Computed values

r²SCAN with semicore states run on low-density a-InGaZnO₄ (ρ = 4.75 g/cm³), In atom (bonded to 5 O at 2.06 to 2.23 Å), pristine structure from quench run 1 (remark: such values missed their lab check, which had only other elements; a learned potential made the glass) finished: ¹¹⁵In C_Q = 468 MHz